Computed values

DFT-PBEsol predicts that Cr2MnZnF8 [C2/m, no. 12] (remark: not the ground state; doubtful) has a directionally averaged hole effective mass (harmonic mean) of 4.837 m0. r2SCAN+D3(BJ) gives an isolated sheet of ThSe2Cl2 [C2/m, no. 12] (3-layer-thick film) a directionally averaged hole effective mass (harmonic mean) of 2.940 m0. vdW-DF-C09 gives Sr2HfPbO6 [P21/c, no. 14] (remark: doubtful) a directionally averaged hole effective mass (harmonic mean) of 1.206 m0. DFT-r2SCAN predicts that BaCa4Te3Se2 [Cm, no. 8] has a directionally averaged hole effective mass (harmonic mean) of 0.420 m0 and an E_mix (ref. BaCa4Te5 and BaCa4Se5, both C2/m) of 17.83 meV/atom. EV93 gives Pb8Se5STe2 [F222, no. 22] (remark: doubtful) a directionally averaged hole effective mass (harmonic mean) of 0.135 m0. BLYP+D3(BJ) gives Ca4BiTe2Br [Cccm, no. 66] a directionally averaged hole effective mass (harmonic mean) of 0.291 m0. WC gives Ba2HfZrSn4O14 [C2, no. 5] a directionally averaged hole effective mass (harmonic mean) of 1.978 m0. r2SCAN+D3(BJ)-ATM gives an isolated sheet of RhTeBr [C2/m, no. 12] (2-layer-thick film) a directionally averaged hole effective mass (harmonic mean) of 1.641 m0. r2SCAN+D3(BJ) gives HfZrH4S4 [C2/m, no. 12] (remark: doubtful) a directionally averaged hole effective mass (harmonic mean) of 0.412 m0. optPBE-vdW gives ordered GeSe0.5Te0.5 [P21/m, no. 11] (remark: doubtful: the gap is so narrow that the bands may be inverted) a directionally averaged hole effective mass (harmonic mean) of 0.125 m0. DFT-r2SCAN gives BeGeAs2 [I-42d] a directionally averaged hole effective mass (harmonic mean) of 0.189 m0, an isotropic shear modulus μ (Hill approximation) of 58.07 GPa, a VRH-averaged elastic modulus E of 139.3 GPa, an elastic stiffness constant C11 of 134.4 GPa, an elastic stiffness constant C12 of 49.59 GPa and an elastic stiffness constant C13 of 47.67 GPa. r2SCAN+rVV10 gives MgTiO3 [P-1, no. 2] a directionally averaged hole effective mass (harmonic mean) of 2.814 m0.